Simulation summary

Al3In2N5 [R-3m] by r²SCAN => enthalpy of formation -0.7 eV atom⁻¹
rhombohedral ordered Sc0.8Al0.2N [R-3m] by PET-OMAD-S (machine-learned potential) => enthalpy of formation -1.9 eV atom⁻¹
trigonal Al3 Ir1 Ni1 Rh1 [P3m1] by DFT-LDA => enthalpy of formation -0.9 eV atom⁻¹
hexagonal Mo1 Re1 Se4 [P-6m2] by PBE+D3(BJ) => enthalpy of formation -0.4 eV atom⁻¹